- NiPd (space group #166), (11-20) surface, 6.7 Å film: DFT (PBE) average nearest-neighbor distance ⟨d<sub>NN</sub>⟩ 2.518 angstrom, geometric slab thickness excluding atomic radii 5.420 angstrom, shortest nearest-neighbor distance 2.404 angstrom
- chalcopyrite AgAlTe<sub>2</sub>, (110) surface, 13.2 Å film: DFT-LDA average nearest-neighbor distance ⟨d<sub>NN</sub>⟩ 2.606 angstrom, geometric slab thickness excluding atomic radii 12.06 angstrom, shortest nearest-neighbor distance 2.509 angstrom
- AuCoAs<sub>2</sub> (space group #164), (10-10) surface, 13.3 Å film: DFT (PBE) average nearest-neighbor distance ⟨d<sub>NN</sub>⟩ 2.439 angstrom, geometric slab thickness excluding atomic radii 11.81 angstrom, shortest nearest-neighbor distance 2.312 angstrom
- dhcp Co (space group P63/mmc), (0001) surface, 4.0 Å film: DFT (PBEsol) average nearest-neighbor distance ⟨d<sub>NN</sub>⟩ 2.371 angstrom, geometric slab thickness excluding atomic radii 1.897 angstrom, shortest nearest-neighbor distance 2.371 angstrom
- half-Heusler ScPdSb, (110) surface, 11.1 Å film: DFT (PBEsol) average nearest-neighbor distance ⟨d<sub>NN</sub>⟩ 2.661 angstrom, geometric slab thickness excluding atomic radii 9.179 angstrom, shortest nearest-neighbor distance 2.558 angstrom
- IrNi<sub>2</sub>Cu (space group #47), (110) surface, 8.4 Å film: DFT (PBEsol) average nearest-neighbor distance ⟨d<sub>NN</sub>⟩ 2.508 angstrom, geometric slab thickness excluding atomic radii 6.351 angstrom, shortest nearest-neighbor distance 2.477 angstrom
- theta-Al<sub>2</sub>O<sub>3</sub>, (100) surface, 11.6 Å film: DFT (PBE) average nearest-neighbor distance ⟨d<sub>NN</sub>⟩ 1.800 angstrom, geometric slab thickness excluding atomic radii 9.707 angstrom, shortest nearest-neighbor distance 1.763 angstrom
- Al<sub>5</sub>NP<sub>4</sub> (space group #44), (100) surface, 5.6 Å film: DFT (PBE) average nearest-neighbor distance ⟨d<sub>NN</sub>⟩ 2.162 angstrom, geometric slab thickness excluding atomic radii 4.374 angstrom, shortest nearest-neighbor distance 1.823 angstrom
- In<sub>5</sub>N<sub>2</sub>P<sub>3</sub> (space group #160), (11-20) surface, 7.8 Å film: r2SCAN meta-GGA average nearest-neighbor distance ⟨d<sub>NN</sub>⟩ 2.278 angstrom, geometric slab thickness excluding atomic radii 6.942 angstrom, shortest nearest-neighbor distance 2.077 angstrom
- B<sub>2</sub>NP (space group #160), (11-20) surface, 5.8 Å film: DFT (PBEsol) average nearest-neighbor distance ⟨d<sub>NN</sub>⟩ 1.572 angstrom, geometric slab thickness excluding atomic radii 5.456 angstrom, shortest nearest-neighbor distance 1.433 angstrom
- InS (space group #58), (010) surface, 5.3 Å film: DFT (PBE) average nearest-neighbor distance ⟨d<sub>NN</sub>⟩ 2.657 angstrom, geometric slab thickness excluding atomic radii 2.811 angstrom, shortest nearest-neighbor distance 2.657 angstrom
- Al3In (space group I4/mmm), (100) surface, 6.3 Å film: DFT (PBE) average nearest-neighbor distance ⟨d<sub>NN</sub>⟩ 2.952 angstrom, geometric slab thickness excluding atomic radii 5.058 angstrom, shortest nearest-neighbor distance 2.875 angstrom
- rock-salt ZrN (space group Fm-3m), (001) surface, 6.8 Å film: DFT (PBEsol) average nearest-neighbor distance ⟨d<sub>NN</sub>⟩ 2.213 angstrom, geometric slab thickness excluding atomic radii 4.708 angstrom, shortest nearest-neighbor distance 2.145 angstrom
- PbSnSe2 (space group R-3m), (11-20) surface, 4.3 Å film: DFT (PBEsol) average nearest-neighbor distance ⟨d<sub>NN</sub>⟩ 2.758 angstrom, geometric slab thickness excluding atomic radii 2.018 angstrom, shortest nearest-neighbor distance 2.732 angstrom
- WMoC (space group #156), (11-20) surface, 7.6 Å film: DFT (PBEsol) average nearest-neighbor distance ⟨d<sub>NN</sub>⟩ 2.059 angstrom, geometric slab thickness excluding atomic radii 6.216 angstrom, shortest nearest-neighbor distance 2.023 angstrom
- ordered Ga<sub>0.25</sub>Al<sub>0.75</sub>N (space group #156), (11-20) surface, 6.3 Å film: DFT (PBE) average nearest-neighbor distance ⟨d<sub>NN</sub>⟩ 1.840 angstrom, geometric slab thickness excluding atomic radii 4.886 angstrom, shortest nearest-neighbor distance 1.790 angstrom
- PtNiGe<sub>2</sub> (space group #31), (100) surface, 7.2 Å film: r2SCAN meta-GGA average nearest-neighbor distance ⟨d<sub>NN</sub>⟩ 2.383 angstrom, geometric slab thickness excluding atomic radii 5.667 angstrom, shortest nearest-neighbor distance 2.303 angstrom
- Hf<sub>2</sub>Zr<sub>2</sub>CN<sub>3</sub> (space group #164), (11-20) surface, 6.3 Å film: DFT (PBEsol) average nearest-neighbor distance ⟨d<sub>NN</sub>⟩ 2.138 angstrom, geometric slab thickness excluding atomic radii 4.623 angstrom, shortest nearest-neighbor distance 2.063 angstrom
- Au<sub>4</sub>O<sub>3</sub>S<sub>3</sub> (space group #5), (100) surface, 8.6 Å film: DFT-LDA average nearest-neighbor distance ⟨d<sub>NN</sub>⟩ 2.072 angstrom, geometric slab thickness excluding atomic radii 8.302 angstrom, shortest nearest-neighbor distance 1.924 angstrom
- ordered In<sub>0.2</sub>Al<sub>0.8</sub>As<sub>0.8</sub>Sb<sub>0.2</sub> (space group #44), (010) surface, 6.2 Å film: DFT-LDA average nearest-neighbor distance ⟨d<sub>NN</sub>⟩ 2.480 angstrom, geometric slab thickness excluding atomic radii 4.834 angstrom, shortest nearest-neighbor distance 2.432 angstrom
- FePd (space group #166), (11-20) surface, 6.8 Å film: DFT (PBE) average nearest-neighbor distance ⟨d<sub>NN</sub>⟩ 2.572 angstrom, geometric slab thickness excluding atomic radii 5.431 angstrom, shortest nearest-neighbor distance 2.460 angstrom
- SiO<sub>2</sub>, (100) film, about 13 Å thick, with Se for the outermost O: DFT (PBE) average nearest-neighbor distance ⟨d<sub>NN</sub>⟩ 1.845 angstrom, geometric thickness (center to center of the outermost atoms) 13.96 angstrom, distance from a substituted site to the nearest host atom in the film 2.387 angstrom
- ZrTi (space group P-3m1), (10-10) surface, 10.5 Å film: DFT (PBEsol) average nearest-neighbor distance ⟨d<sub>NN</sub>⟩ 2.858 angstrom, geometric slab thickness excluding atomic radii 9.030 angstrom, shortest nearest-neighbor distance 2.762 angstrom
- FeCo<sub>3</sub>, (001) film, about 8 Å thick ({111} on the underlying cubic axes), with Mn for the outermost Fe: DFT (PBEsol) average nearest-neighbor distance ⟨d<sub>NN</sub>⟩ 2.432 angstrom, geometric thickness (center to center of the outermost atoms) 6.201 angstrom, distance from a substituted site to the nearest host atom in the film 2.459 angstrom
- LiAg, (110) film, about 11 Å thick, with Zn for the outermost Li: DFT (PBEsol) average nearest-neighbor distance ⟨d<sub>NN</sub>⟩ 2.669 angstrom, geometric thickness (center to center of the outermost atoms) 8.742 angstrom, distance from a substituted site to the nearest host atom in the film 2.677 angstrom
- CoPt<sub>2</sub>Ni (space group #47), (110) surface, 8.6 Å film: DFT (PBEsol) average nearest-neighbor distance ⟨d<sub>NN</sub>⟩ 2.557 angstrom, geometric slab thickness excluding atomic radii 6.441 angstrom, shortest nearest-neighbor distance 2.508 angstrom
- ZrNbN<sub>2</sub> (space group #187), (11-20) surface, 4.6 Å film: DFT (PBE) average nearest-neighbor distance ⟨d<sub>NN</sub>⟩ 2.045 angstrom, geometric slab thickness excluding atomic radii 3.008 angstrom, shortest nearest-neighbor distance 1.980 angstrom
- Pd<sub>3</sub>P<sub>2</sub>S<sub>8</sub> (space group #164), sheet, 3 layers: PBE+D3(BJ) average nearest-neighbor distance ⟨d<sub>NN</sub>⟩ 2.111 angstrom, geometric thickness (center to center of the outermost atoms) 23.34 angstrom, average spacing between neighboring layers 7.303 angstrom
- Ru<sub>2</sub>Rh (space group #15), (001) surface, 4.2 Å film: DFT-LDA average nearest-neighbor distance ⟨d<sub>NN</sub>⟩ 2.490 angstrom, geometric slab thickness excluding atomic radii 2.118 angstrom, shortest nearest-neighbor distance 2.458 angstrom
- NiAs<sub>2</sub> (space group #225), (111) surface, 13.4 Å film: DFT (PBEsol) average nearest-neighbor distance ⟨d<sub>NN</sub>⟩ 2.481 angstrom, geometric slab thickness excluding atomic radii 11.53 angstrom, shortest nearest-neighbor distance 2.464 angstrom
- Sn6MgZnO8, sheet: DFT (PBEsol) average nearest-neighbor distance ⟨d<sub>NN</sub>⟩ 2.097 angstrom, geometric thickness (center to center of the outermost atoms) 2.407 angstrom, unit-cell parameter a 7.697 angstrom, unit-cell edge length b 15.20 angstrom, mean interatomic distance between zinc and its 4 nearest neighbouring atoms 1.988 angstrom, mean interatomic distance between magnesium and its 4 nearest neighbouring atoms 1.986 angstrom
- CoAl3 (space group P4/mmm), (110) surface, 9.7 Å film: DFT (PBE) average nearest-neighbor distance ⟨d<sub>NN</sub>⟩ 2.516 angstrom, geometric slab thickness excluding atomic radii 8.036 angstrom, shortest nearest-neighbor distance 2.389 angstrom